Ca₂O₄Zr(100) surface in No. 55, t_film = 5.7 Å by GGA-PBEsol => surface energy 1.45 J m-2
CdHg₂Te₃(100) surface in No. 119, t_film = 4.6 Å by r2SCAN+D4+SOC (remark: doubtful: it includes the strain energy of another functional's geometry) => surface energy 0.23 J m-2